First-principles data

DD-PBE0 predicts that one H₂O impurity, intact or dissociated to a hydroxyl pair, in a-In-Ga-O (In:Ga = 2:1) (at a site beside a void where it rests at charge 0 as two hydroxyls, with O bonded to Ga at 2.05 Å, In at 2.15 Å, In at 2.35 Å, and O bonded to Ga at 2.10 Å, In at 2.13 Å, In at 2.23 Å) (remark: a learned potential made the glass; not checked against measurements, and a related check on crystals missed; one site in one model) has an energy change on splitting the molecule into two hydroxyl groups of -0.96 eV.